DFT results

Q: What does HSE06 give for a 2D sheet of In2Sb2SeTe5 (remark: doubtful: the step to a band edge, which was taken from another method's bands, may not hold here)?
A: The workfunction is 5.1 eV.

Q: What does PBE give for a 2D sheet of NbTe4W?
A: The workfunction is 5.0 eV.

Task: estimate the LDA result for a 2D sheet of HfSe10Zr (+0.5% biaxial strain in its plane).
Answer: workfunction 5.2 eV

Task: estimate the PBEsol result for a sheet of MoReS4.
Answer: workfunction 4.5 eV

Task: estimate the LDA result for a 2D sheet of NbS4Sn.
Answer: workfunction 6.0 eV

Q: What does WC give for a 2D sheet of Zn2NF (zinc nitride fluoride) (remark: doubtful)?
A: The workfunction is 3.8 eV.

Q: What does PBE give for a 2D sheet of NbS2 (niobium(IV) sulfide)?
A: The workfunction is 6.1 eV.

Task: estimate the PBE result for a 2D sheet of HfNPPb (remark: doubtful).
Answer: workfunction 4.6 eV

Q: What does PBEsol give for a 2D sheet of S7SeSn2Ti2?
A: The workfunction is 6.1 eV.

Q: What does LDA give for a 2D sheet of TiS2 (titanium disulphide)?
A: The workfunction is 5.9 eV.

Task: estimate the r2SCAN result for a 2D sheet of Mo3SnTe8 (remark: doubtful).
Answer: workfunction 4.7 eV

Task: estimate the RPBE result for a 2D sheet of NbSe4Sn.
Answer: workfunction 5.4 eV

Task: estimate the PBE result for a sheet of CuSe.
Answer: workfunction 5.7 eV

Task: estimate the PBE result for a 2D sheet of S4TaW.
Answer: workfunction 5.8 eV

Task: estimate the PBEsol result for a 2D sheet of Hf2Se3Te3Ti.
Answer: workfunction 4.9 eV

Q: What does rSCAN give for a 2D sheet of BrNiS?
A: The workfunction is 5.4 eV.

Q: What does LDA give for a 2D sheet of PtS6TaV?
A: The workfunction is 5.4 eV.

Task: estimate the HSE06 result for a sheet of MoSTe (on the lattice of HfSTe) (remark: doubtful: this k-mesh is coarse for a metal).
Answer: workfunction 5.3 eV

Q: What does PBE give for a 2D sheet of MoS4Ti?
A: The workfunction is 6.1 eV.

Q: What does PBE give for a 2D sheet of Se4TiZr (-0.5% biaxial strain in its plane)?
A: The workfunction is 5.3 eV.

Task: estimate the PBE result for a 2D sheet of Se4SnTi (+1.6% biaxial strain in its plane).
Answer: workfunction 5.9 eV

Q: What does r2SCAN give for a sheet of SnSSe (on the lattice of WSSe) (remark: doubtful)?
A: The workfunction is 5.5 eV.

Task: estimate the LDA result for a 2D sheet of NbSe2 (niobium(IV) selenide) (+0.5% biaxial strain in its plane).
Answer: workfunction 5.8 eV

Task: estimate the rev-vdW-DF2 result for a 2D sheet of Nb2PdS6 (-2% biaxial strain in its plane).
Answer: workfunction 5.8 eV